First-principles data

Task: estimate the MACE-MPA-0 (machine-learned potential) result for monoclinic ordered BaScAgSe₀.₅S₂.₅ (Cm, #8).
Answer: wavenumber of the lowest-lying optical phonon at the Brillouin zone centre (negative if imaginary) 16.84 cm-1

Q: What does DFT-PBEsol give for triclinic Na₂AsPS₄ (P1, #1) (-1% uniaxial deformation along [001])?
A: The wavenumber of the lowest-lying optical phonon at the Brillouin zone centre (negative if imaginary) is 57.54 cm-1, the orientationally averaged electronic relative permittivity ε_r,∞ is 5.779 and the n_avg (long-wavelength limit, mean over directions) is 2.404.

Q: What does DFT-PBEsol give for monoclinic YSc₅C₄ (C2/m, #12)?
A: The E_f is -0.44 eV atom⁻¹.

Q: What does DFT (LDA) give for hexagonal CsScS₂ (P6₃/mmc, #194) (uniaxial ε_[11̄00] = -4.5%, ε_⊥ = 0) (remark: without LO-TO splitting)?
A: The ω_max(Γ) is 393 cm-1.

Q: What does PET-OMat-S (machine-learned potential) give for Na6Ga2As3P (Cm)?
A: The wavenumber of the lowest-lying optical phonon at the Brillouin zone centre (negative if imaginary) is 28.88 cm-1.

Task: estimate the DFT-PBEsol result for orthorhombic CdHg₂STe₂ (C222, #21) (remark: without LO-TO splitting).
Answer: ω_max(Γ) 213 cm-1

Q: What does mBJ give for monoclinic ordered Mg₀.₇₅Cd₀.₂₅O (C2/m, #12)?
A: The reciprocal of the direction-averaged inverse hole effective mass is 1.408 m_e.

Task: estimate the DFT-PBEsol result for tetragonal YScAs₂O₈ (I4̄m2, #119).
Answer: incompressibility 142 GPa

Task: estimate the DFT-PBEsol result for rhombohedral ordered Sn₀.₄Si₀.₄Ge₀.₂ (R3m, #160).
Answer: wavenumber of the lowest-lying optical phonon at the Brillouin zone centre (negative if imaginary) 35.08 cm-1

Q: What does DFT (r2SCAN) give for Ti2CuNi3Al2 (P-4m2)?
A: The density of states N(E) averaged over approximately E_F ± 0.2 eV is 0.679 states/eV per atom.

Task: estimate the DFT-PBEsol result for tetragonal Y₂CuSn (P4/mmm, #123) (remark: without LO-TO splitting).
Answer: ω_max(Γ) 202 cm-1

Task: estimate the DFT (r2SCAN) result for In2B3P3As2 (R3m).
Answer: E_f 0.01 eV atom⁻¹